DFT results

The (100) surface of SrCu2O2 in I41/amd was studied in r2SCAN meta-GGA, where its ionization energy equals 3.79 eV.

Within r2SCAN meta-GGA, rhombohedral TiNb2B6 in R-3m is found to have a formation energy of -0.89 eV/atom.

Within r²SCAN+rVV10, the trigonal CdAl2S4(0001) surface in P-3m1 is found to have a surface energy of 0.12 J/m2.

Within r²SCAN+rVV10, the hexagonal NaBeSb(0001) surface in P63/mmc is found to have an ionization energy of 2.26 eV.

Within HSE06 hybrid DFT, rhombohedral RbCu3Al4O8 in R-3m is found to have a calculated band gap of 2.79 eV.

Within r2SCAN meta-GGA, rhombohedral NaInS2 in R-3m is found to have a calculated least direct gap of 2.52 eV.

Within r2SCAN meta-GGA, orthorhombic Ba2GeSi3 in Pnma is found to have a volume of 29.7 Å³/atom.

rhombohedral LiNiF6 in R-3 was studied in r²SCAN+U+rVV10, where its shear modulus equals 23 GPa and its Young's modulus equals 59 GPa.